crystal & symmetry & system & method & remark & result \\
\hline
Zr$_{2}$Se (11-20) surface & P6$_{3}$/mmc & 3.5-Å-thick slab & HSE & doubtful: it includes the strain energy of another functional's geometry & surface energy 1.47 J/m^2 \\
In$_{5}$GaSe$_{3}$S$_{3}$ & Cm & free-standing 2D crystal, number of layers: 2 & rev-vdW-DF2 & - & electron effective mass 0.18 m0 \\
Fe$_{2}$Te & P-3m1 & free-standing 2D crystal, number of layers: 2 & rVV10 & - & average DOS within approximately ±0.2 eV of the Fermi level 0.998 states/eV per atom; spin polarization near the Fermi level -32.27 %; maximum local spin moment 2.166 Bohr magnetons; atomic orbital magnetic moment (most magnetic element) 0.044 Bohr magnetons \\
TiNiAg (110) surface & I4mm & 13.4-Å-thick slab & HSE & - & average DOS within approximately ±0.2 eV of the Fermi level 0.398 states/eV per atom \\